DFT results

Formula; Symmetry; System; Theory; Remark; Result
diffusion of the pair of substitutional Ti and a vacancy on Al sites in bulk CsCl-type IrAl; -; -; DFT (PBEsol); not checked against measurements; migration barrier 3.59 eV
adsorbate-free Ru (0001) facet; -; "C atom (in C4H9S; bonded to 2 H and 2 C; one of 2 alike) of reacted BuSH (split into C4H9S (on Ru) and H (on Ru)), adsorbate coverage of 0.99 per nm²"; PBEsol ΔSCF on r2SCAN+rVV10 geometries; "not checked against measurements; other products may be lower"; core-level C 1s binding-energy shift (relative to C bonded to 2 H and 2 C in gaseous BuSH, the lower in binding energy of 2 such, after adding the adsorbate-free surface's work function) -1.12 eV
hydroxylated monoclinic HfO2(-111), with 2.3 terminal OH and 2.3 bridging OH per nm²; -; "reaction O-H* + O-Hf(NMe2)3* → (O)2Hf(NMe2)2* + HNMe2 (later ligand exchange; following O-H* + Hf(NMe2)4 → O-Hf(NMe2)3* + HNMe2; the grafted Hf is bonded to two O of the surface), 1.31 nm² cell"; RPBE//r2SCAN+rVV10; "r2SCAN+rVV10 missed its lab check on barriers; the path ends above the lowest product, and the step's own rise may be far lower"; overall barrier (largest rise from any state to a later one, desorption included) 1.11 eV
cubic Be1 Cu1(1 1 1) surface; #221; 15.4 Å thick slab, stepped cut, 3.78 × 6.54 Å surface cell; r2SCAN meta-GGA; -; work function 4.5 eV
elementary step SiH2I2* → SiHI2* + H* on TaSi2(10-12) (Si termination) with CH3O pre-adsorbed at 7.9 per nm²; -; A = 1.53 nm²; RPBE//rev-vdW-DF2; "the surface itself rearranges; the layer rearranges into a lower form than its reference; an adsorbed state may be short-lived; it may split as it lands; the layer has a lower arrangement that the search missed; counts from the reactant's rearranged layer; the top may be too high, as its layer is in a higher form than the reactant's; the search may have missed a lower arrangement of the layer; may include a further rebuilding of the surface; the reactant is unbound in this method, so this means little"; activation barrier from the adsorbed reactant 2.74 eV
amorphous InGaZnO4 with a surface OH density of 6.9 nm⁻²; -; "band of the antisymmetric Si-Cl stretch of Cl bonded to Si (3 modes per cell) at the reacting site before the step O-H* + O-Si(SiCl3)Cl2* → (O)2Si(SiCl3)Cl* + HCl (earlier: Si2Cl6 binds at O-H and loses Cl as HCl; SiCl3 = trichlorosilyl), simulation cell of 1.2 nm²"; r2SCAN+rVV10; "such values missed their lab check in r2SCAN+rVV10; one small patch, and a learned potential made the glass"; "harmonic wavenumber of the band's lowest mode 548 cm-1; harmonic wavenumber of the band's highest mode 579 cm-1; harmonic wavenumber (as seen by a field normal to the surface) 572 cm-1; harmonic wavenumber (as seen by a field parallel to the surface) 567 cm-1"
a-In-Zn-O (cation ratio In:Zn = 2:1); -; "O atom (bonded to 3 In and 1 Zn; 3.12 Å from the defect) at an O vacancy holding one H (charge -1; as H on metal; the missing O was bonded to 3 In; nearest metals In at 1.7 Å, In at 2.3 Å, In at 2.5 Å, In at 3.0 Å and In at 3.0 Å)"; r2SCAN meta-GGA; "such values missed their lab check; a learned potential made the glass; the structure isn't a minimum in HSE06; it may ionize in a larger cell; metals trap two of the electrons, and in HSE06 such forms are almost never as stable as charge +1"; "quadrupole coupling C_Q of ¹⁷O -2.71 MHz; field-gradient asymmetry η 0.30"
bare rutile SnO2(110); -; ordered monolayer of the thiol C11H24S (R-SH → RS* + H*, R = undecyl, H* on a surface anion), 4.66 molecules per nm², 2 per cell; optB88-vdW on rev-vdW-DF2 geometries; "not checked against measurements; sensitive to the slab's thickness"; reaction energy per molecule (from the uncoated surface and the gas, negative if favourable) -2.47 eV